Task: estimate the DFT (r2SCAN) result for the hydrogen-oxygen pair (Hᵢ–O_{C}) in 4H-SiC in P6₃mc, #186 (on the hexagonal site of C, net spin 0 μB at charge +3 and 1 μB at charge +2) (remark: one charge is never the lowest (negative U); the pair isn't bound at some charges; such energies were too low in their lab check).
Answer: vertical transition energy for radiative electron capture, initial charge state +3 0.92 eV, vertical optical ionization energy, electron to the conduction band, initial charge state +2 2.53 eV, photon energy of vertical emission on hole capture at charge +2, if radiative 0.08 eV and E_abs for hole photoemission to the valence band from q = +3 (vertical) 1.69 eV